DFT results

## amorphous SiO2 with 4.1 OH per nm², band of the skeletal bend at N bonded to two C and Hf (mixed with the skeletal bend at Hf bonded to N and four O; one mode per cell) at the reacting site after the step O-H* + (O)2Hf(NEtMe)2* → (O)3Hf(NEtMe)* + HNEtMe (earlier: Hf(NEtMe)4 binds at O-H and loses NEtMe as HNEtMe, then the grafted group loses NEtMe as HNEtMe to another O-H), 1.5 nm² cell
r²SCAN+rVV10 results
remark: one small patch, and a learned potential made the glass; the product may have lower forms
share of the assigned vibration in the band: 43 %

## 4H-SiC, $\mathrm{F_{C}}$-$\mathrm{Mg_{Si}}$, 4H polytype, charge -1, on the C site with 4 Si at 1.89 Å and the Si site with 4 C at 1.89 to 1.90 Å, atom: F with 1 Si at 1.64 Å and 1 Mg at 1.90 Å, part of the defect
PBEsol ΔSCF on r²SCAN geometries results
remark: such values missed their lab check, which had only other elements
F 1s core-level shift with respect to F_C in the +1 charge state: -1.16 eV

## homogeneous gas reaction in which Rh(CH$_2$CHCH$_2$)(CO) oxidatively adds CH$_3$OH to afford RhH(CH$_2$CHCH$_2$)(CH$_3$O)(CO)
ωB97X-D3(BJ) results
entropy of activation at 298 K and 1 bar (singlet pathway, from separated reactants): -171.6 J/(mol K)
vibrational zero-point component of Δ‡H on the singlet PES referenced to the separated reactants: -6.4 kJ/mol

## clean In$_{0.5}$Ga$_{0.5}$As(110) surface, etch step *GaBr2 + HBr(g) → *GaBr2-Br + H (on 1 As), where Br is shared with In (HBr splitting its H-Br bond; once the site has reacted with 2 HBr), simulation box with 1.46 nm² in-plane area
r²SCAN+rVV10 results
remark: the alloy is an ordered stand-in
zero-point contribution to the adsorption energy of the reactant: 0.04 eV
ΔZPE_rxn (separated reactants → product): 0.05 eV

## Os (space group P63/mmc), Mg migration by the vacancy mechanism, on Os's site, paired with a vacancy of Os
r2SCAN results
QTAIM (Bader) net atomic charge of Mg at the saddle point: 1.61 e
μ(Mg) at the transition state: 0 Bohr magnetons
defect relaxation volume in the saddle-point configuration: 1.4 Å^3
d$_{min}$(Mg-Os) at the TS: 2.69 Å

## layered hexagonal (held flat) AlN with Fe on 8.33% of the cation sites, stress-free, one quasi-random Al44Fe4N48 cell
r²SCAN+rVV10 results
cell volume normalised by the number of cation sites: 19.62 Å^3
c/a ratio: 1.259
overall spin moment of the cell obtained from a parallel-spin initial guess: 20 Bohr magnetons

## CHOH adsorbed on a (111) iridium surface already carrying 3.1 acetylacetonate groups per square nanometer, 1.61 nm² cell, acac: acetylacetonate
rev-vdW-DF2 results
remark: this method missed its lab check on clean surfaces; the layer rearranges into a lower form than its reference; the layer has a lower arrangement that the search missed; the search may have missed a lower arrangement of the layer
energy of formation from CH$_4$(g), H$_2$O(g) and H$_2$(g): 1.90 eV

## diamond cubic Si (space group Fd-3m), Au on Si's site next to interstitial Cr, in its lowest form at each charge
DD-r²SCAN results
remark: the spin is unsure
relaxation volume ΔV$_{rel}$ of the +1 charge state, Fermi energy at the valence band edge: 10.3 Å^3
relaxation volume in charge state +1 with the Fermi level at the conduction band minimum: 7.6 Å^3
change in formation energy per unit tensile biaxial strain in the (001) plane for charge state +1 with the Fermi level at the valence band maximum: -80 meV/%
dE_f/dε for uniaxial stress ∥ [110] (ε > 0 in tension, q = +1, E$_F$ = E$_{VBM}$, min. over orientations): -50 meV/%
max. dE_f/dε over orientations (uniaxial stress ∥ [110], tensile ε > 0, q = +1, E$_F$ = E$_{VBM}$): -26 meV/%

## zinc blende AlP (space group F-43m, #216), $\mathrm{Ar_{i}}$, each chemical potential set to the energy per atom of the pure element
HSE06 results
remark: a lower state may be missing; not checked against measurements
defect formation energy at mid-gap: 5.49 eV
defect charge state q (E$_F$ at midgap): 0.00 e
formation energy at the VBM for charge state 0: 5.49 eV

## cubic ScAl$_3$ (space group Pm-3m, #221), freestanding (110) thin film (t = 1.3 nm), 9 atomic layers thick, Al-terminated top and bottom, top side covered with 4.2 ordered F adatoms per nm², current in the [1-10] direction at 300 K
RPBE on rescaled r²SCAN geometries results
remark: not checked against measurements
ballistic Landauer conductance per width: 7.63 G₀/nm
Sharvin conductance per unit cross section G$_{Sh}$/A: 0.449 ×10¹⁵ S/m²
ratio of ballistic conductance per cross-sectional area to that of the bulk: 0.799
conductivity relative to bulk at the same constant relaxation time: 0.471
ballistic conductance normalised by that of the bare film for the same transport direction: 1.05

## cubic AlSc (space group Pm-3m, #221), manganese diffusion via vacancies, Al-site substitutional–vacancy pair, vacancy also on the Al site
optB86b-vdW on r²SCAN geometries results
remark: not checked against measurements; the whole cell distorts, so it may depend on the cell's size; an upper bound; activation energies built on it missed their lab check
migration energy for three-dimensional diffusion: 2.62 eV
highest saddle-point energy for solute jumps, relative to the most stable solute–vacancy pair: 1.72 eV

## near-interface O vacancy in polar-face SiO$_2$/4H-SiC interface model 3, 3.8 Å into the amorphous SiO$_2$ from interface 1, the Si face (0001) of 4H-SiC against SiO$_2$, site bonded to 2 Si
HISS results
remark: one site in one model; a metastable level in HSE06; includes a wider rearrangement of the stack; the carrier is trapped on other atoms nearby; its rebonding leaves an atom further out short of a bond; the same calculation in HSE06 missed its lab check
ε(+1/0) − E$_{VBM}$, 4H-SiC: 1.07 eV

## aqueous conversion of [BaBr(H2O)7]⁺ (distorted dodecahedral, singlet) to [BaBr(H2O)6]⁺ (pentagonal bipyramidal, singlet), reaction balanced with liquid water
LC-ωPBE-D3(BJ)/SMD//B3LYP-D4 with no outer waters results
remark: not checked against measurements
standard Gibbs energy change at 25 °C: 4.1 kJ/mol

## cleavage of the Si–O bond by H$_3$PO$_4$ in water for the Si(OH)$_3$-OSi(OH)$_3$ cluster model of SiO$_2$, associative attack at 1 molar etchant, with 3 more water molecules included explicitly
ωB97M-V/C-PCM//B3LYP-D4 results
remark: this method missed its lab check
log₁₀(k$_{TST}$/s⁻¹) per bond (25 °C, [etchant] = 1 M): 0.1

## (001)-oriented polar orthorhombic Hf$_{0.5}$Zr$_{0.5}$O$_2$ (space group Pca2_1) between short-circuited oxygen-terminated RuO$_2$(100) electrodes, 8 cation planes thick, ordered alloy, rutile RuO2 strained to fit the film, abrupt single-domain model, polarization counted from cubic fluorite, with 1/2 O removed and 1/2 F added for each outermost cation at its top interface, at the top electrode
PBEsol with a finer k-mesh on r²SCAN+rVV10 geometries results
remark: the same calculation in r2SCAN+rVV10 missed its lab check; an electrode reconstructed; sensitive to spin; includes any change in the interface's bonding
electron barrier change ΔΦ$_n$ upon polarization switching (away from the electrode minus toward it): 0.83 eV

## Ti at the coincidence interface of Cu(111) with two sheets of 2H-MoS2, one solute atom per 1.04 nm², matched at 19:12 surface cells, rotated by 6.6°, MoS2 strained by -0.2% and -0.2%
rev-vdW-DF2 results
remark: the same calculation in r2SCAN missed its lab check; an idealized interface, with no sites tried inside the MoS2; includes a transfer of charge that parted faces wouldn't have
Rice-Wang change in work of separation per solute atom, solute on the MoS$_2$ fracture surface (negative if embrittling): 3.12 eV

## amorphous-phase HfO$_2$, θ(F) = 6.7 nm⁻², ligand transfer F* + Sn(acac)2 → acac* + SnF(acac), which hands acac to a top Hf atom (originally bonded to 5 F and 1 O), periodic surface cell, 1.19 nm² in area
ωB97M-V//r²SCAN+rVV10 results
remark: not checked against measurements; one patch of a glass that a learned potential made; the surface is metastable, as it has a lower form
energy of the most stable bound state found, relative to the separated reactants: -2.70 eV
ΔE from the most strongly bound state found to the isolated products: 1.99 eV

## monoclinic Al$_7$BN$_8$ (space group Cm, #8), $\mathrm{Ba_{B}}$, chemically ordered alloy
HSE06 results
remark: the host's gap may be too narrow; not converged with the cell's size; not checked against measurements
ε(0/−) − E$_v$: 0.81 eV
E$_c$ − ε(0/−): 4.23 eV

## the reaction H2O2* → 2 OH* on W(110)
r²SCAN+rVV10//rev-vdW-DF2 results
remark: the same calculation in rev-vdW-DF2 missed its lab check; no saddle, as the path falls straight to the products; a reactant or product has no intact minimum
apparent barrier along the proposed path, referenced to the gas-phase reactant: -0.97 eV

## the reaction CH3CH2OH* → CH3CH2O* + H* on Rh(111) precovered with 1.9 (MeCp) per nm², 1.57 nm² cell
r²SCAN+rVV10//rev-vdW-DF2 results
remark: not checked against measurements; the slab's lower magnetic state isn't used
reaction energy for separately adsorbed reactants and products: -0.28 eV

## gas-phase ligand exchange Mo(CH2CHCH2)Cp(CO)2 + Al(C2H5)3 → Mo(C2H5)Cp(CO)2 + Al(CH2CHCH2)(C2H5)2
ωB97X-D3(BJ) results
entropy of activation at 298 K and 1 bar (singlet pathway, from separated reactants): -195.3 J/(mol K)
vibrational zero-point component of Δ‡H on the singlet PES referenced to the separated reactants: 1.1 kJ/mol

## an extra Co atom in amorphous Y2O3, charge +2, Fermi level at mid-gap, mean over cells' lowest sites
r2SCAN results
remark: not checked against measurements; a learned potential made the glass; the glass settled further in some cells
solution energy relative to bulk Co: 0.87 eV
solution energy relative to a free Co atom: -3.76 eV

## amorphous In-Ga-O with In:Ga = 1:5, O atom (bonded to 3 Ga; 3.87 Å from the defect) at interstitial H (charge -1; as a hydroxyl; nearest metals Ga at 2.3 Å, Ga at 2.7 Å, Ga at 2.7 Å, Ga at 2.7 Å and In at 2.8 Å)
LAK on r²SCAN geometries results
remark: such values missed their lab check; a learned potential made the glass; metals trap two of the electrons, and in HSE06 such forms are almost never as stable as charge +1; includes a lasting rearrangement of the glass; the sign means little, as η is near 1
C_Q (e²qQ/h) of ¹⁷O: -3.51 MHz

## Nb2N (space group P-31m), Zr migration by the vacancy mechanism, on Nb's site, paired with a vacancy of Nb, rich limits set by the pure elements or spontaneous vacancies, ignoring other compounds
optB86b-vdW on r²SCAN geometries results
remark: the same calculation in r2SCAN missed its lab check; diffusion in real samples may be far faster
activation energy of diffusion with equilibrium vacancies, Nb-rich: 6.16 eV
activation energy of diffusion with equilibrium vacancies, N-rich: 4.58 eV

## isolated Pt atom on a single MoSe$_2$ layer
PBEsol results
remark: the same calculation in r2SCAN+rVV10 missed its lab check on barriers
E$_d$ (hopping, easiest direction): 0.695 eV

## polar Pca2₁ phase of HfO$_2$ with 6.25 cat.% Y and compensating vacancies on 1.56% of O sites, ε = +2% (biaxial), (111) film, Hf$_{30}$Y$_2$O$_{63}$ SQS supercell, uniform P reversal, oxygen moving across the cation planes via a Pbcm structure
r²SCAN+rVV10 results
average anion displacement relative to the cations: 0.754 Å
path-averaged dynamical charge of the anion: -2.03 e

## orthorhombic MoN (space group Pnma, #62), one S atom captured by the Mo monovacancy, S adjacent to 5 Mo and 4 N, with off-site displacement of host N
RPBE on rescaled r²SCAN geometries results
remark: not checked against measurements; the small cell strains the interstitial, raising its energy
binding energy E$_b$ between the vacancy and the S interstitial (zero-point vibrations omitted, positive if binding is favourable): 1.25 eV
S–vacancy binding energy (relative to interstitial S, positive for attraction, with r2SCAN ZPE correction): 1.26 eV

## monoclinic ZrO$_2$ (space group P2$_1$/c, #14), $\mathrm{C_{O}}$-$\mathrm{N_{O}}$, charge +2, spin 1/2, on the O site with 3 Zr at a mean 2.09 Å and the O site with 3 Zr at a mean 2.09 Å, about C1 symmetry, nucleus: Zr with 5 O at 2.06 to 2.18 Å, 1 N at 2.28 Å and 1 C at 2.29 Å, 2.29 Å from the atom with the most spin
PBEsol on HSE06 geometries results
N↑ − N↓ in the atom's Voronoi cell: 0.171 electrons

## antipolar Pbca phase of Hf$_{0.5}$Zr$_{0.5}$O$_2$ with Si and Ce substituted on 6.25% and 6.25% of the cation sites, respectively, relaxed lattice parameters and positions (zero stress), one Hf$_{14}$Zr$_{14}$Si$_2$Ce$_2$O$_{64}$ SQS, no configurational averaging
PBEsol results
remark: not checked against measurements
theoretical energy gap (counting any defect levels): 1.94 eV

## GaN(0001), with three F for every four top Ga atoms, ligand transfer F* + SiCl4 → Cl* + SiFCl3, which hands Cl to a top Ga atom (originally bonded to 3 N and 3 F), 1.40 nm² cell
ωB97M-V//r²SCAN+rVV10 results
remark: not checked against measurements; the polar slab has an unscreened field
pre-reaction adsorption energy, negative for a bound state: -1.00 eV
ΔE (separated reactants → separated products, most stable surface structure found): -0.99 eV

## amorphous Ga-Zn-O with Ga:Zn = 1:1, Zn atom (bonded to 4 O and 1 H; to 5 O without the defect; 1.73 Å from the defect) at interstitial H (charge -1; as H on metal; nearest metals Zn at 1.7 Å, Zn at 1.7 Å, Ga at 2.6 Å, Ga at 3.0 Å and Zn at 3.4 Å)
r2SCAN results
remark: not checked against measurements; a learned potential made the glass; the structure isn't a minimum in HSE06; usually not the lowest form at this charge; without the cell's charged background, about 0.2 eV higher per unit of positive charge; with the core hole its sign may differ
Zn 1s binding energy shift without final-state effects, relative to the Zn average in the defect-free film: 0.70 eV
Zn 1s binding energy shift in the initial-state approximation, relative to the same atom without the defect: 0.55 eV

## zinc blende AlSb, $\mathrm{Si_{i}}$, q = +2, without phonon-carrier scattering
PBEsol (partly with r²SCAN force constants) + T-matrix and Boltzmann transport results
remark: the same calculation in r2SCAN missed its lab check on dopants that give free carriers; the defect's scattering is probably a little low
κ$_L$ at 300 K with 1 × 10¹⁷ defects/cm³: 40.7 W m⁻¹ K⁻¹
lattice thermal conductivity at 300 K for a defect concentration of 1 × 10¹⁸ cm⁻³: 40.3 W m⁻¹ K⁻¹
phonon contribution to the thermal conductivity at 300 K with 1 × 10¹⁹ defects per cm³: 36.5 W m⁻¹ K⁻¹
lattice thermal conductivity κ$_L$ (300 K, 1e20 defects/cm³): 23.4 W m⁻¹ K⁻¹
k$_L$ (300 K, defect conc. 1e21 cm⁻³): 10.3 W m⁻¹ K⁻¹